| Formula | Space group | Theory | Result |
|---|---|---|---|
| cubic TiNb | Fd-3m | PBEsol | wavenumber of the lowest-lying optical phonon at the Brillouin zone centre (negative if imaginary) 105.3 1/cm |
| rhombohedral ordered LiMg0.5Cd0.5N | R3m | BEEF-vdW | elastic tensor component C33 121.6 GPa; elastic tensor component C44 73.45 GPa; isotropic Poisson ratio (VRH) 0.256; longitudinal wave velocity of the polycrystalline aggregate 6.136 km s⁻¹; transverse acoustic velocity vT in polycrystalline form 3.516 km s⁻¹; elastic Debye temperature θD 510.8 K |